Simulation summary

r2SCAN meta-GGA predicts that Re3Co [R-3m] has an E_f of 0.02 eV atom⁻¹.
r²SCAN+rVV10 predicts that Na2Sn(OH)6 [R-3] has an exfoliation energy of 30.5 meV/Å².
r2SCAN meta-GGA gives HfNi3 [#139] a shear modulus of 86 GPa and a Young's modulus of 226 GPa.
r²SCAN+rVV10 predicts that tantalum monosulfide (TaS) [#129] has a net magnetic moment μ of 0.00 μ_B/atom.
r2SCAN meta-GGA gives Ca11MoC24 [Pm] a density of 2.48 g cm⁻³, a formation energy with respect to competing phases of 143 meV atom⁻¹, a cohesive energy of 5.95 eV atom⁻¹ and a total DOS at the Fermi energy of 0.13 per eV per atom.
r2SCAN meta-GGA gives Pr2Ni17 [P63/mmc] a volume of 12.7 Å^3/atom.
r²SCAN+rVV10 gives K2HgCd2Te4 [#15] a density of 5.36 g cm⁻³ and a cohesive energy of 2.43 eV atom⁻¹.
r2SCAN meta-GGA gives PtAlSi [F-43m] a shear modulus of 44 GPa and a Young's modulus of 120 GPa.
DFT (PBEsol) predicts that ScGe [P63/mmc] has a density of 4.77 g cm⁻³, a formation energy with respect to competing phases of 131 meV atom⁻¹ and a total DOS at the Fermi energy of 0.50 per eV per atom.
r2SCAN meta-GGA predicts that Ta2WO8 [#35] has a compression modulus of 233 GPa.
HSE06 hybrid DFT gives CuAlHf2N4 [#156] a calculated electronic band gap of 2.07 eV.
HSE06 hybrid DFT gives Na6(BO4)(BO3) [#4] a calculated electronic band gap of 5.00 eV.
HSE06 hybrid DFT predicts that ordered Sr0.5Ca0.5UO4 [#12] has a calculated electronic band gap of 3.64 eV.
G0W0@r²SCAN gives SrEr2Te4 [R-3m] (start: r²SCAN) (remark: 4f levels left out) a G0W0-corrected r2SCAN minimum direct band gap of 2.83 eV and a minimum direct gap minus fundamental gap from G0W0 on top of r2SCAN of 0.68 eV.
r2SCAN meta-GGA predicts that ScMgGe2 [#63] has a volume of 19.5 Å^3/atom.
r2SCAN meta-GGA predicts that VMoC2 [P63/mmc] has a net magnetic moment μ of 0.25 μ_B/atom.
r2SCAN meta-GGA predicts that a dilute O solute in Sc4Ta2C5 [#12] has a heat of solution of oxygen on the carbon sublattice of -6.42 eV, an enthalpy of solution of O substituting for C at the solubility limit of 0.33 eV and a relaxation volume of O on the C site of -4.2 Å3.
r²SCAN+rVV10 predicts that ZnNiF6 [R-3] has a shear modulus of 39 GPa and a Young's modulus of 95 GPa.
r2SCAN meta-GGA gives the (010) surface of Zn7AuTa16O48 [C2/m] a specific surface energy of 1.09 J/m^2.
r2SCAN meta-GGA gives the V7Ir(1 0 1) surface [#139] an E_vac − EF of 4.07 eV.
r2SCAN meta-GGA predicts that RuAl6 [#63] has a density of 4.02 g cm⁻³, a formation energy with respect to competing phases of 0 meV atom⁻¹, a cohesive energy of 4.32 eV atom⁻¹ and a total DOS at the Fermi energy of 0.26 per eV per atom.
r2SCAN meta-GGA predicts that Hf6Pd16Al7 [#225] has a compression modulus of 170 GPa.
r2SCAN meta-GGA gives CdTiO3 [Pna21] a density of 6.27 g cm⁻³, a formation energy with respect to competing phases of 26 meV atom⁻¹ and a cohesive energy of 5.38 eV atom⁻¹. Experiment gives CdTiO3 (orthorhombic, Pnma) a density of 6.5 g/cm³ (298 K).
r2SCAN meta-GGA gives fergusonite LaNbO4 [C2/c] a shear modulus of 39 GPa and a Young's modulus of 104 GPa.